crystal  space group  method  remark  surface energy [J/m2]
NbMoTe$_{3}$I (401)  C2/m  r²SCAN+rVV10  -  0.25
germanium(IV) sulfide (001)  I$\bar{4}$  r²SCAN+rVV10  -  0.30
Fe$_{5}$AlB$_{4}$ (010)  Pmmm  r²SCAN  -  2.28
Pd$_{4}$Pt$_{2}$Au$_{3}$Bi (118)  I4/mmm  r²SCAN+rVV10  -  1.53
Bi$_{2}$ZrO$_{5}$ (010)  Pnma  r²SCAN  -  0.58
Ba$_{4}$Eu$_{4}$Zn$_{3}$PtO$_{15}$ (20$\bar{2}$1)  P6$_{3}$mc  r²SCAN  may be polar  1.12
Y$_{6}$CdTcSi$_{8}$O$_{28}$ (011)  P1  r²SCAN  -  1.22
indium(I) tetrafluoroborate (210)  Pnma  r²SCAN+rVV10  -  0.17